Calculated properties

Task: estimate the PBE result for Heusler Ru2VSi.
Answer: formation energy -0.55 eV per atom